Crystal  Symmetry  Functional  Result  experiment
Bi7Ru3O18  Cm  DFT (r2SCAN)  band gap pressure coefficient -78.9 meV/GPa; calculated band gap volume deformation potential 6.82 eV; calculated direct-gap volume deformation potential aV 4.27 eV; logarithmic derivative of the magnetic moment with respect to volume 0.24; bulk modulus −V(∂P/∂V) 86.5 GPa  -
paracostibite cobalt antimony sulfide  -  DFT (r2SCAN)  band gap pressure coefficient -3.3 meV/GPa; calculated band gap volume deformation potential 0.41 eV; calculated direct-gap volume deformation potential aV 0.47 eV; bulk modulus −V(∂P/∂V) 122 GPa  -
monoclinic CaTeO₃ (calcium tellurite)  No. 14  DFT (r2SCAN)  band gap pressure coefficient -259 meV/GPa; calculated band gap volume deformation potential 6.40 eV; calculated direct-gap volume deformation potential aV 6.40 eV; bulk modulus −V(∂P/∂V) 24.7 GPa  -
trigonal K₃ScP₂O₈  No. 147  DFT (r2SCAN)  band gap pressure coefficient 30.3 meV/GPa; calculated band gap volume deformation potential -1.80 eV; calculated direct-gap volume deformation potential aV -2.07 eV; bulk modulus −V(∂P/∂V) 59.3 GPa  -
tetragonal Ba(OH)Cl·2H₂O  No. 129  r2SCAN+rVV10  band gap pressure coefficient -52.6 meV/GPa; calculated band gap volume deformation potential 1.61 eV; calculated direct-gap volume deformation potential aV 1.61 eV; bulk modulus −V(∂P/∂V) 30.6 GPa  -
triclinic Bi₇O₂₀P₄  No. 2  DFT (r2SCAN)  band gap pressure coefficient -13.8 meV/GPa; calculated band gap volume deformation potential 0.98 eV; calculated direct-gap volume deformation potential aV -0.39 eV; bulk modulus −V(∂P/∂V) 71.1 GPa  -
cubic Pb₃P₂S₈  No. 198  r2SCAN+rVV10  band gap pressure coefficient -59.1 meV/GPa; calculated band gap volume deformation potential 1.50 eV; calculated direct-gap volume deformation potential aV 1.38 eV; bulk modulus −V(∂P/∂V) 25.5 GPa  -
Rh2O3(II)-type aluminum oxide  -  DFT (r2SCAN)  band gap pressure coefficient 46.8 meV/GPa; calculated band gap volume deformation potential -12.0 eV; calculated direct-gap volume deformation potential aV -12.0 eV; bulk modulus −V(∂P/∂V) 256 GPa  Al2O3 (phase not stated): bulk modulus 254 GPa (approximate)
tetragonal Tl₂SeBr₂Cl₄  No. 87  r2SCAN+rVV10  band gap pressure coefficient -127 meV/GPa; calculated band gap volume deformation potential 2.86 eV; calculated direct-gap volume deformation potential aV 2.49 eV; bulk modulus −V(∂P/∂V) 22.4 GPa  -
trigonal Ba₂PF  No. 156  r2SCAN+rVV10  band gap pressure coefficient 23.5 meV/GPa; calculated band gap volume deformation potential -0.72 eV; calculated direct-gap volume deformation potential aV -0.81 eV; bulk modulus −V(∂P/∂V) 30.6 GPa  -
rhombohedral Cu₂O₃ (dicopper trioxide)  No. 167  DFT (r2SCAN)  band gap pressure coefficient 2.1 meV/GPa; calculated band gap volume deformation potential -0.43 eV; calculated direct-gap volume deformation potential aV -0.20 eV; logarithmic derivative of the magnetic moment with respect to volume 0.14; bulk modulus −V(∂P/∂V) 209 GPa  -
monoclinic FeTlF₄  No. 15  r2SCAN+U  band gap pressure coefficient -101 meV/GPa; calculated band gap volume deformation potential 3.71 eV; calculated direct-gap volume deformation potential aV 3.71 eV; logarithmic derivative of the magnetic moment with respect to volume 0.00; bulk modulus −V(∂P/∂V) 36.8 GPa  -
rhombohedral ScBi₃O₆  No. 148  DFT (r2SCAN)  band gap pressure coefficient -40.8 meV/GPa; calculated band gap volume deformation potential 3.04 eV; calculated direct-gap volume deformation potential aV 1.75 eV; bulk modulus −V(∂P/∂V) 74.5 GPa  -
triclinic V₅MgO₁₀  No. 1  r2SCAN+U  band gap pressure coefficient -19.3 meV/GPa; calculated band gap volume deformation potential 2.69 eV; calculated direct-gap volume deformation potential aV 2.73 eV; logarithmic derivative of the magnetic moment with respect to volume 0.29; bulk modulus −V(∂P/∂V) 140 GPa  -
tetragonal CaCs₂F₄  No. 139  DFT (r2SCAN)  band gap pressure coefficient 130 meV/GPa; calculated band gap volume deformation potential -4.90 eV; calculated direct-gap volume deformation potential aV -5.17 eV; bulk modulus −V(∂P/∂V) 37.8 GPa  -
monoclinic WTe₃O₁₂  No. 3  DFT (r2SCAN)  band gap pressure coefficient 68.4 meV/GPa; calculated band gap volume deformation potential -4.92 eV; calculated direct-gap volume deformation potential aV -4.37 eV; bulk modulus −V(∂P/∂V) 71.9 GPa  -
KAu(NO3)4  P21/c  DFT (r2SCAN)  band gap pressure coefficient 10.3 meV/GPa; calculated band gap volume deformation potential -0.11 eV; calculated direct-gap volume deformation potential aV -0.18 eV; bulk modulus −V(∂P/∂V) 11.0 GPa  -
CaZnPF  P4/nmm  DFT (r2SCAN)  band gap pressure coefficient 3.3 meV/GPa; calculated band gap volume deformation potential -0.24 eV; calculated direct-gap volume deformation potential aV -0.24 eV; bulk modulus −V(∂P/∂V) 70.7 GPa  -
tetragonal GaCd₂CuTe₄  No. 121  r2SCAN+rVV10  band gap pressure coefficient 69.4 meV/GPa; calculated band gap volume deformation potential -3.41 eV; calculated direct-gap volume deformation potential aV -3.41 eV; bulk modulus −V(∂P/∂V) 49.0 GPa  -
monoclinic C₆H₁₃CdNO₉  No. 4  r2SCAN+rVV10  band gap pressure coefficient 89.7 meV/GPa; calculated band gap volume deformation potential -2.52 eV; calculated direct-gap volume deformation potential aV -2.53 eV; bulk modulus −V(∂P/∂V) 28.1 GPa  -
SrLaPS  R3m  r2SCAN+rVV10  band gap pressure coefficient -39.6 meV/GPa; calculated band gap volume deformation potential 2.46 eV; calculated direct-gap volume deformation potential aV 2.60 eV; bulk modulus −V(∂P/∂V) 62.1 GPa  -
orthorhombic InScSe₃  No. 36  r2SCAN+rVV10  band gap pressure coefficient -89.8 meV/GPa; calculated band gap volume deformation potential 2.69 eV; calculated direct-gap volume deformation potential aV 2.05 eV; bulk modulus −V(∂P/∂V) 29.9 GPa  -
tetragonal NaAlO₂ (sodium metaaluminate)  No. 92  DFT (r2SCAN)  band gap pressure coefficient 76.2 meV/GPa; calculated band gap volume deformation potential -6.11 eV; calculated direct-gap volume deformation potential aV -6.11 eV; bulk modulus −V(∂P/∂V) 80.1 GPa  -
tetragonal AlSbO₄ (aluminum antimonate)  No. 109  DFT (r2SCAN)  band gap pressure coefficient 45.0 meV/GPa; calculated band gap volume deformation potential -9.87 eV; calculated direct-gap volume deformation potential aV -9.87 eV; bulk modulus −V(∂P/∂V) 219 GPa  -